DFT results

According to r2SCAN+rVV10, the band of the O-H stretch of hydrogen-bonded OH bonded to Hf and Si (the higher in wavenumber of 2 such; one mode per cell) at the reacting site after the step O-H* + HfCl4 → O-HfCl3* + HCl on α-quartz SiO2(10-10) (7.6 vicinal silanols nm⁻²) (simulation cell of 1.3 nm²) (remark: such values missed their lab check in r2SCAN+rVV10; the product may have lower forms) has an ω_harm of 3593 cm⁻¹ and an ω_harm (D in place of H) of 2617 cm⁻¹.